Simulation summary

Ni7Zn (Fm-3m) | DFT-r2SCAN | formation enthalpy: -0.05 eV/atom
B2 CoAl(111) surface | DFT-r2SCAN | γ_surf: 2.60 J m⁻²
TaV2W2Si10 (I4/mmm) | DFT-r2SCAN | crystallographic density Dx: 7.76 g cm⁻³ | decomposition energy (negative if stable): 46 meV/atom | cohesive energy: 5.68 eV/atom | N(EF): 0.25 per eV per atom
Zn5Te4S (Imm2) | r2SCAN+rVV10 | net magnetization: 0.00 μB/atom
TiNi6Zn5 (Cmmm) | DFT-r2SCAN | crystallographic density Dx: 8.50 g cm⁻³ | decomposition energy (negative if stable): 16 meV/atom | cohesive energy: 3.62 eV/atom | N(EF): 0.37 per eV per atom
Co4Pt5(301) surface (I4/mmm) | DFT-r2SCAN | workfunction: 5.16 eV
GeV4Se8 (I-4m2) | r2SCANh | theoretical band gap Eg: 0.31 eV
Mg6Cu16Si7(110) surface (Fm-3m) | DFT-r2SCAN | γ_surf: 1.23 J m⁻²
YPdGa2(010) surface (Cmcm) | RPBE | adsorption energy of atomic hydrogen at the GGA-RPBE level: 0.01 eV | adsorption energy of atomic sulfur at the GGA-RPBE level: -1.875 eV | RPBE adsorption energy of H relative to that of S: 1.89 eV
Y3ZnC3 (Pmma) | r2SCAN+D4 | crystallographic density Dx: 4.93 g cm⁻³ | decomposition energy (negative if stable): 26 meV/atom | N(EF): 0.27 per eV per atom
TiVB4 (P6/mmm) | DFT-r2SCAN | bulk modulus B: 277 GPa
CdAlSbSe (R3m) | derived from a search for surface states (r2SCAN+rVV10) | surface band gap as a percentage of the bulk gap at the semi-local level: 100 %
Li5ICl4 (R-3m) | DFT-r2SCAN | G: 20 GPa | Young modulus: 48 GPa
ScAgSn (P-62m), (30-31) surface | DFT-r2SCAN | γ_surf: 1.17 J m⁻²
CdZn2Te3(010) surface (Cc) | the study of adsorption in HSE06 (starting from r2SCAN+rVV10's structures) | Ead of O using HSE06: 2.18 eV | Ead of S using HSE06: 0.68 eV | HSE06 adsorption energy of O relative to that of S: 1.50 eV
Na2ZnO2 (P21/c) | DFT-r2SCAN | theoretical band gap Eg: 1.72 eV
Zr4C3N (R-3m) | DFT-r2SCAN | net magnetization: 0.00 μB/atom
ZrSnF6 (Fm-3m) | HSEsol | formation enthalpy: -3.29 eV/atom
MoGe (P213) | DFT-r2SCAN | crystallographic density Dx: 9.11 g cm⁻³ | decomposition energy (negative if stable): 73 meV/atom | cohesive energy: 4.82 eV/atom | N(EF): 0.67 per eV per atom
SrAg2Si2 (I4/mmm) | DFT-r2SCAN | G: 47 GPa | Young modulus: 117 GPa
CaCuSF (P4/nmm) | an estimate of Ce³⁺'s light (r2SCAN+U ΔSCF and a learned potential's force constants) | estimated Ce³⁺ Stokes shift: 0.18 eV | estimated PL linewidth of each Ce(III) doublet component at T = 300 K: 165 meV
CsAs3O8 (C2/c) | DD-r2SCANH with spin-orbit coupling | theoretical band gap Eg: 6.52 eV
TlCu4Se3(101) surface (P4/mmm) | DFT-PBEsol | γ_surf: 0.33 J m⁻²
CuAu-type InGaAs2(112) surface | the study of adsorption in HSE06+D4 (starting from r2SCAN's structures) | H adsorption energy (HSE06+D4): 0.56 eV